Calculated properties

We ran PBE on the magnesium zinc cadmium oxide MgZnCd2O4 in Pm (2 + 2 superlattice) and found that its mean distance from Zn to its 4 nearest neighbours is 2.028 Å and its mean distance from Mg to its 4 nearest neighbours is 2.015 Å.
We ran PBE on MgZnSSe in Pm (2 + 2 superlattice) and found that its mean distance from Zn to its 4 nearest neighbours is 2.448 Å and its mean distance from Mg to its 4 nearest neighbours is 2.503 Å.